formula; system; functional; remark; shortest bond length N-Al [Å]; longest bond length N-Al [Å]; bond length N-Si (to the adsorbate) [Å]
clean AlN(10-10); "surface N atom (bonded to 3 Al, and to Si of the adsorbate; 0.1 Å above the adsorbate-free surface's top heavy atom) beside reacted SiH(NMe2)3 (split into C4H13N2Si (on Al and N) and C2H6N (on Al)), 1.08 nm⁻² coverage"; r2SCAN+rVV10; other products may be lower; 1.92; 1.95; 1.75